Computed values

Li2TaNbO6 in R3
functional: DFT (PBEsol)
remark: doubtful: it includes the strain energy of another functional's geometry
alloy formation enthalpy from the R3c parent compounds LiNbO3 and LiTaO3: 2.487 meV atom⁻¹